interstitial O in amorphous In-Zn-O with an In/Zn atomic ratio of 1/3, charge -1, with O bonded to Zn at 1.93 Å, Zn at 2.04 Å, In at 2.24 Å, In at 2.25 Å; DFT (r2SCAN) (remark: a learned potential made the glass); Bader charge on that O atom: -1.14 e
interstitial O in amorphous Ga2O3, charge -1, with O bonded to Ga at 1.87 Å, Ga at 1.94 Å, Ga at 2.09 Å; DFT (r2SCAN) (remark: a learned potential made the glass); Bader charge on that O atom: -1.05 e